First-principles data

Calculations on a 2D slab of Sb4Se3Te3 in Pm (number of layers: 1) with HSE06@PBE (remark: doubtful) yield an electron affinity of 4.5 eV.
With HSE06, we obtain for a (11-20)-oriented CdHg2Se3 surface in P3m1 (4.3 Å thick) an electron affinity of 3.8 eV.